Calculated properties

We ran HISS on a neutral Zn interstitial in Cd5ZnS2Te4 in Pm (24-atom cell) (remark: doubtful: the k-points may have missed a band edge, or a crossing of bands) and found that its theoretical occupied-unoccupied gap is 0.640 eV.
When Ag substituting for Pt in PtPdF5 in C2/c (1 in 4) is calculated with r2SCAN+rVV10, the N(E) within ~0.4 eV of E_F is 0.304 states/eV per atom.
We ran PBEsol on a tin dopant on a cadmium site in zinc-blende cadmium telluride in F-43m (site fraction 1/16) and found that its ΔE_sub is 1.15 eV.
We ran HSE06 on a neutral C vacancy (5-fold site) in CsNaC2 in Pbcm (32-atom cell, from the pure elements) (remark: doubtful: it includes the strain energy of another functional's geometry) and found that its E_f is 3.47 eV.
We ran HSE06 on the (10-11) surface plane of ilmenite zinc metastannate (slab thickness = 17.5 Å) and found that its mean nearest-neighbour distance is 2.004 Å, its film thickness measured between the outermost atomic centers is 17.34 Å and its minimum interatomic distance is 1.893 Å.
When a neutral Al-on-Mg antisite (8-fold site) in Mg4Sc5Al in P4/mmm (40-atom cell, from the pure elements) is calculated with PBEsol, the E_f is -1.03 eV.
We ran PBEsol on a zinc dopant on a platinum site (site 1 of 2) in monoclinic La3IrPt2 in C2/m (site fraction 1/12) and found that its N(E) within ~0.4 eV of E_F is 0.622 states/eV per atom.
When a sulfur dopant on a chlorine site in monoclinic CsClF2 in C2/m (site fraction 1/8) is calculated with HSE06 (remark: doubtful), the theoretical width of the largest electronic gap close to E_F is 2.009 eV.
We ran LDA on a selenium dopant on an arsenic site (site 3 of 3) in trigonal Al5BN3As3 in P3m1 (site fraction 1/12) and found that its N(E) within ~0.4 eV of E_F is 0.126 states/eV per atom.
When I substituting for Se (site 3 of 4) in NbWS2Se2 in P3m1 (1 in 16) is calculated with r2SCAN+rVV10, the ΔE_sub is 0.04 eV.
We ran r2SCAN+rVV10 on monoclinic Sb2TeSe2 in C2/m (remark: doubtful: it includes the strain energy of another functional's geometry) and found that its E_f is -0.24 eV per atom.
We ran optB88-vdW on the (001) surface plane of linzhiite (iron disilicide) (slab thickness = 20.4 Å) and found that its N(E) within ~0.2 eV of E_F is 0.427 states/eV per atom.
We ran N12-SX on the (100) surface plane of orthorhombic In3Al2PAs4 in Imm2 (slab thickness = 8.3 Å) and found that its ionization potential (IP) is 5.39 eV.
When the (101) surface plane of tetragonal VMo4GeSi2 in I4/mcm (slab thickness = 4.3 Å) is calculated with r2SCAN, the theoretical band gap E_g is 0.00 eV.
When a neutral zinc monovacancy (13-fold site) in tetragonal NiAg2Zn5 in I4/mmm (cell size N_atoms = 32) is calculated with r2SCAN+rVV10, the N(E) within ~0.4 eV of E_F is 0.259 states/eV per atom.
We ran GW (G₀W₀@HSE06) on triclinic K3H2GeNO3 in P-1 and found that its theoretical width of the largest electronic gap close to E_F is 6.038 eV and its theoretical occupied-unoccupied gap is 6.038 eV.